Simulation summary

Formula & Space group & System & Method & Remark & Result \\
\hline
Hf2Ga3 & Fdd2 & dilute Al solute & DFT-r2SCAN & it replaces Ga & enthalpy of solution at saturation 0.01 eV; solute misfit volume 0.4 Å³ per solute atom \\
cubic TaN & - & dilute solid solution of zinc & DFT-r2SCAN & it replaces Ta & enthalpy of solution at saturation 0.20 eV; solute misfit volume -2.2 Å³ per solute atom \\
ZrRh & Pnma, orthorhombic & dilute solid solution of iron & DFT-r2SCAN & it replaces Rh & enthalpy of solution at saturation 0.71 eV; solute misfit volume -2.1 Å³ per solute atom; impurity magnetic moment 2.0 μB \\
fluorite-type PtSn2 & Fm-3m & dilute W solute & DFT-r2SCAN & it replaces Pt & enthalpy of solution at saturation 1.62 eV; solute misfit volume -4.8 Å³ per solute atom; strongest solute–vacancy binding energy among neighboring sites -0.64 eV \\
Ta$_{4}$C$_{3}$N & Pm-3m, cubic & dilute solid solution of rhodium & DFT-r2SCAN & it replaces Ta & enthalpy of solution at saturation 2.19 eV; solute misfit volume 0.9 Å³ per solute atom \\
Ni3N & P6322 & dilute O solute on N's site & DFT-r2SCAN & - & enthalpy of solution at saturation 1.92 eV; solute misfit volume 2.0 Å³ per solute atom \\
Zr$_{3}$V$_{3}$C & Fd-3m, cubic & dilute solid solution of niobium & DFT-r2SCAN & it replaces V & enthalpy of solution at saturation 0.16 eV; solute misfit volume 2.7 Å³ per solute atom \\
BaMg$_{2}$Ge$_{2}$ & I4/mmm, tetragonal & dilute solid solution of niobium & DFT-r2SCAN & it replaces Mg & enthalpy of solution at saturation 0.89 eV; solute misfit volume -4.0 Å³ per solute atom; impurity magnetic moment 0.3 μB \\
Mn2Co2Al7 & C2/m & dilute Ag solute & DFT-r2SCAN & it replaces Co & enthalpy of solution at saturation 0.05 eV; solute misfit volume 8.4 Å³ per solute atom \\
Co3NiSi8 & Pm-3m & dilute P solute & DFT-r2SCAN & it replaces Si & enthalpy of solution at saturation 0.32 eV; solute misfit volume -0.9 Å³ per solute atom; strongest solute–vacancy binding energy among neighboring sites 0.32 eV \\
Sr$_{2}$Cr$_{3}$As$_{2}$O$_{2}$ & I4/mmm, tetragonal & dilute N substituting for O (NO) & DFT-r2SCAN & - & enthalpy of solution at saturation 1.18 eV; solute misfit volume -0.3 Å³ per solute atom; impurity magnetic moment 0.3 μB \\
Nb5GaSn2 & I4/mcm & dilute Cu solute & DFT-r2SCAN & it replaces Ga & enthalpy of solution at saturation 0.29 eV; solute misfit volume -2.1 Å³ per solute atom \\